When Co2IrAl4 in R-3m, rhombohedral is calculated with DFT (r2SCAN), the unscreened plasma energy of the conduction electrons is 3.44 eV, the lowest bulk plasmon energy is 20.11 eV, the plasmonic figure of merit −ε′/ε″ at 633 nm is 0.15, the αs (opaque sample) is 43 %, the VLT (10 nm film) is 35 % and the average interband dielectric loss factor ε″ over the 800–2500 nm band is 41.

We ran DFT (r2SCAN) on Ba4PtAg2 in C2/m, monoclinic and found that its G-modulus is 10.6 GPa, its elastic modulus (E) is 27.2 GPa, its ν is 0.28, its mass density is 5.69 g/cm^3, its bulk modulus is 19.2 GPa and its elastic anisotropy index Aᵁ is 0.83.

When Sc6Co7Al16 in Fm-3m, cubic is calculated with DFT (r2SCAN), the average Bader volume of Sc is 12.5 Å^3, the average Bader volume of Co is 27.3 Å^3 and the average Bader volume of Al is 10.2 Å^3.

When nickel trifluoride (NiF3) in R-3, rhombohedral is calculated with r²SCAN+U, the EFG Vzz (F) is 22.8 ×10²¹ V/m² and the (Vxx − Vyy)/Vzz at the F site is 0.28.

We ran DFT (r2SCAN) on La2Ni2Au in Cmmm (remark: metallic, and in good metals electrons carry most of the heat) and found that its κel at room temperature from the Wiedemann–Franz relation is 21 W/(m·K), its Pugh's ratio B/G is 3.82, its compressional wave velocity is 3.41 km/s, its speed of sound (transverse waves) is 1.50 km/s, its Debye velocity is 1.70 km/s, its Debye temperature θD is 182 K and its minimum lattice thermal conductivity is 0.46 W/(m·K).

When Li2CdCoF6 in R3, rhombohedral is calculated with r²SCAN+U shifted to the HSE06 gap, the lowest photon energy with direct absorption coefficient α_dir ≥ 1 μm⁻¹ is 5.70 eV, the calculated absorption onset relative to the band gap is 1.37 eV, the lowest photon energy with direct absorption coefficient α_dir ≥ 10 μm⁻¹ is 7.15 eV, the absorption coefficient at 589 nm from direct transitions is 0.00 per μm and the η_max of an ideal 0.5 μm thick solar cell (direct transitions only) is 0.0 %.

We ran hybrid DFT (HSE06) on Sr2IBr3 in R-3m, rhombohedral and found that its calculated smallest direct band-gap energy Eg,dir is 5.09 eV, its calculated band gap with SOC is 4.90 eV and its calculated minimum direct band gap with spin-orbit coupling is 4.90 eV.

We ran r²SCAN+rVV10 on Cu2InTe2S in Cc, monoclinic and found that its modulus of the sulfur nuclear quadrupole coupling e²Qq/h is 8.37 MHz and its highest-frequency S NQR line is 4.20 MHz.

When Ba3Bi6MgSe13 in P21/m is calculated with r²SCAN+rVV10, the average net Bader charge per Ba atom is 1.46 e, the average net Bader charge per Bi atom is 1.13 e, the average net Bader charge per Mg atom is 1.68 e and the average net Bader charge per Se atom is -0.99 e.

We ran DFT (r2SCAN) on In2Ir2O7 in Fd-3m, cubic and found that its saturation magnetization is 0.19 T and its Fermi-level spin polarization is -100 %.

We ran DFT (r2SCAN) on Pb2Zn3(PO4)2(TeO3)2 in P2_1/c, monoclinic and found that its calculated minimum direct band gap with spin-orbit coupling is 3.39 eV.

When Li2Pb2CuB4O10 in C2/c, monoclinic is calculated with DFT (r2SCAN), the C11 is 96.6 GPa, the C12 is 50.6 GPa, the C13 is 58.3 GPa, the C22 is 99.6 GPa, the C23 is 48.5 GPa and the C33 is 99.8 GPa.

When KScHBP2O9 in P-1 is calculated with DFT (r2SCAN), the C44 is 43.3 GPa, the C55 is 37.0 GPa, the C66 is 45.0 GPa, the C14 is -12.8 GPa, the C15 is 2.3 GPa and the C16 is -1.4 GPa.

We ran DFT (r2SCAN) on BaPt3GeSb in Cmcm, orthorhombic and found that its unscreened plasma energy of the conduction electrons is 3.23 eV, its unscreened plasma energy (minimum over polarisation directions) is 2.81 eV, its lowest bulk plasmon energy is 9.91 eV, its αs (opaque sample) is 52 %, its VLT (10 nm film) is 28 % and its hyperbolic window width is 0.00 eV.

We ran DFT (r2SCAN) on Ca2Pd2ZnGa in Ibam, orthorhombic and found that its EFG Vzz (Ga) is -3.23 ×10²¹ V/m², its (Vxx − Vyy)/Vzz at the Ga site is 0.05, its modulus of the gallium nuclear quadrupole coupling e²Qq/h is 13.4 MHz and its highest-frequency Ga NQR line is 6.69 MHz.

When Ba4OS3 in Pmm2, orthorhombic is calculated with r²SCAN+rVV10, the effective mass of electrons along the crystallographic a axis is 0.34 m₀, the me* along b is 0.37 m₀ and the electron mass parallel to the c-axis is 1.4 m₀.

When Ra2EuMoO6 in Fm-3m is calculated with hybrid DFT (HSE06), the calculated band-gap energy is 0.00 eV.

We ran DFT (r2SCAN) on NiAlSi in R-3m, rhombohedral and found that its L* (CIELAB colour) is 67, its CIELAB a* (+ red, − green) is 3, its yellowness (b*) is -13 and its CIELAB chroma C* is 13.

When Cs3Tl3PbCl8 in R-3m, rhombohedral is calculated with r²SCAN+rVV10, the EFG Vzz (Pb) is 0.88 ×10²¹ V/m² and the (Vxx − Vyy)/Vzz at the Pb site is 0.00.

When Rb2VSe2S in C2/m, monoclinic is calculated with r²SCAN+rVV10, the modulus of the sulfur nuclear quadrupole coupling e²Qq/h is 3.19 MHz and the highest-frequency S NQR line is 1.63 MHz.

When GaSe2 in P1, triclinic is calculated with r²SCAN+rVV10, the C24 is -6.3 GPa, the C25 is -2.6 GPa, the C26 is -7.2 GPa, the C34 is 4.3 GPa, the C35 is -15.8 GPa and the C36 is -0.5 GPa.

We ran DFT (r2SCAN) on BaNiRhSb2 in I-4m2, tetragonal and found that its nearest-neighbour bond length d(Ni–Sb) is 2.57 angstrom, its nearest-neighbour bond length d(Rh–Sb) is 2.57 angstrom and its nearest-neighbour bond length d(Ba–Sb) is 3.64 angstrom.

We ran DFT (r2SCAN) on La2Ir4Ga3Al in P-4m2, tetragonal and found that its average interband dielectric loss factor ε″ over the 800–2500 nm band is 30.

When C20H10Cl2N2 in C2/c, monoclinic is calculated with r²SCAN+rVV10, the average Bader volume of C is 9.8 Å^3, the average Bader volume of H is 6.3 Å^3, the average Bader volume of N is 15.1 Å^3 and the average Bader volume of Cl is 29.5 Å^3.

We ran DFT (r2SCAN) on Ca2Co2As2N in C2/m, monoclinic and found that its EFG Vzz (N) is -1.06 ×10²¹ V/m², its (Vxx − Vyy)/Vzz at the N site is 0.26, its modulus of the nitrogen nuclear quadrupole coupling e²Qq/h is 0.523 MHz and its highest-frequency N NQR line is 0.427 MHz.

We ran DFT (r2SCAN) on La3Zn4Ge4 in C2/m, monoclinic and found that its calculated band-gap energy is 0.00 eV.

When Rb2MnBr5 in I4mm is calculated with hybrid DFT (HSE06), the calculated smallest direct band-gap energy Eg,dir is 1.38 eV.

When CaY5Ag6 in Cmmm, orthorhombic is calculated with DFT (r2SCAN), the Drude plasma frequency is 4.27 eV, the root mean square (RMS) electron velocity on the Fermi surface is 5.33 ×10⁵ m/s, the product of resistivity and mean free path is 15.2 ×10⁻¹⁶ Ω m², the smallest intraband plasma frequency is 4.06 eV, the Drude plasma energy (maximum over directions) is 4.38 eV and the product of resistivity and electron mean free path along the most favourable axis is 14.6 ×10⁻¹⁶ Ω m².

We ran r²SCAN+U on Ce2Th3O9 in I-4m2, tetragonal and found that its average Bader volume of Ce is 20.4 Å^3, its average Bader volume of Th is 17.2 Å^3 and its average Bader volume of O is 14.3 Å^3.

We ran DFT (r2SCAN) on K2LiRhH6 in P-3m1, trigonal and found that its in-plane electron effective mass m*ab is 0.93 m₀ and its electron mass parallel to the c-axis is 0.71 m₀.

When NbFe4Zn in F-43m, cubic is calculated with DFT (r2SCAN), the C_abs/V of a small sphere in water (400–700 nm) is 12 μm²/μm³ and the C_abs/V of a small sphere in water (700–1350 nm) is 4.0 μm²/μm³.

When Ba2Ga3Al5 in P-4m2, tetragonal is calculated with DFT (r2SCAN), the absorptive part of the interband relative permittivity at 0.5 eV is 29, the absorptive part of the interband relative permittivity at 0.75 eV is 31, the absorptive part of the interband relative permittivity at 1 eV is 24, the absorptive part of the interband relative permittivity at 1.25 eV is 22, the absorptive part of the interband relative permittivity at 1.5 eV is 23 and the absorptive part of the interband relative permittivity at 2 eV is 33.